## CaPt2AlSi [P4/nmm]
PBEsol results
remark: doubtful
aggregate Young's modulus Y (VRH): 53.82 GPa
aggregate shear-wave velocity V_S: 1.436 km s⁻¹
Debye characteristic temperature from elastic data: 186.6 K

## VTiS2Se2 [P-3m1, No. 164]
rVV10 results
aggregate Young's modulus Y (VRH): 65.82 GPa
single-crystal elastic constant C11: 120.1 GPa
single-crystal elastic constant C12: 22.76 GPa
single-crystal elastic constant C13: 15.68 GPa
single-crystal elastic constant C33: 48.47 GPa
single-crystal elastic constant C44: 14.70 GPa

## ilmenite-type zinc metasilicate [R-3, No. 148]
WC results
aggregate Young's modulus Y (VRH): 204.1 GPa
single-crystal elastic constant C11: 426.8 GPa
single-crystal elastic constant C12: 161.0 GPa
single-crystal elastic constant C13: 104.8 GPa
single-crystal elastic constant C33: 317.7 GPa

## Zn2CdMn [I4/mmm, No. 139]
PBEsol results
aggregate Young's modulus Y (VRH): 94.64 GPa
highest phonon frequency at q = 0 for the cell used in the calculation: 204.4 cm-1
Voigt-Reuss-Hill Poisson ratio ν_VRH: 0.328
longitudinal sound speed in the polycrystalline material: 4.126 km s⁻¹
aggregate shear-wave velocity V_S: 2.089 km s⁻¹
Debye characteristic temperature from elastic data: 281.7 K

## InAu2Co [Pmmm, No. 47]
PBEsol results
aggregate Young's modulus Y (VRH): 125.9 GPa
highest phonon frequency at q = 0 for the cell used in the calculation: 180.1 cm-1
Voigt-Reuss-Hill Poisson ratio ν_VRH: 0.358
longitudinal sound speed in the polycrystalline material: 3.766 km s⁻¹
aggregate shear-wave velocity V_S: 1.773 km s⁻¹
Debye characteristic temperature from elastic data: 235.9 K

## Fe4MnV5 [P4/mmm, No. 123]
PBEsol results
aggregate Young's modulus Y (VRH): 206.6 GPa
single-crystal elastic constant C11: 340.9 GPa
single-crystal elastic constant C12: 189.1 GPa
single-crystal elastic constant C13: 199.3 GPa
single-crystal elastic constant C33: 319.3 GPa
single-crystal elastic constant C44: 81.47 GPa

## Rb3SbTe4 [I-43m, No. 217]
PBEsol results
aggregate Young's modulus Y (VRH): 13.61 GPa
Voigt-Reuss-Hill Poisson ratio ν_VRH: 0.354
longitudinal sound speed in the polycrystalline material: 2.177 km s⁻¹
aggregate shear-wave velocity V_S: 1.035 km s⁻¹
Debye characteristic temperature from elastic data: 101.9 K

## Zr2SnC (zirconium tin carbide) [P63/mmc, No. 194], lattice fixed to that of Zr2GeC
r2SCAN results
aggregate Young's modulus Y (VRH): 275.8 GPa
single-crystal elastic constant C11: 307.1 GPa
single-crystal elastic constant C12: 127.7 GPa
single-crystal elastic constant C13: 152.7 GPa
single-crystal elastic constant C33: 363.7 GPa
single-crystal elastic constant C44: 141.9 GPa
measured: unstrained Zr2SnC (211 MAX phase, P63/mmc): Young's modulus = 178 GPa

## InAuGeS4 [I-4, No. 82]
PBEsol results
aggregate Young's modulus Y (VRH): 34.41 GPa
Voigt-Reuss-Hill Poisson ratio ν_VRH: 0.339
longitudinal sound speed in the polycrystalline material: 3.188 km s⁻¹
aggregate shear-wave velocity V_S: 1.573 km s⁻¹
Debye characteristic temperature from elastic data: 183.8 K